DFT results

Calculations on Mg5HgS4Se2 (P3m1) (-4.5% biaxial strain in the (11-20) plane, other dimensions held) with GGA-PBEsol yield a mean electron mass of 0.22 electron masses.